Computed values

Within r2SCAN-D4//ωB97X-D3(BJ), the dissociative attachment of a free electron to SiCl(OSiH3) (gas phase, products Si(OSiH3)⁻ and Cl) (remark: not checked against measurements) is found to have a thermochemical reaction threshold ΔE(0 K) of 3.68 eV.

Within B2GP-PLYP-D3(BJ)//ωB97X-D3(BJ), the dissociative attachment of a free electron to POCl3 (gas phase, products POCl2⁻ and Cl) (remark: not checked against measurements) is found to have a thermochemical reaction threshold ΔE(0 K) of -0.03 eV.